{"compound": "rhombohedral Ta2Cr2O11 (tantalum chromium oxide)", "space_group": "#166", "method": "r2SCAN+D3(BJ)", "remark": "doubtful", "conduction-band effective mass [m₀]": 1.12}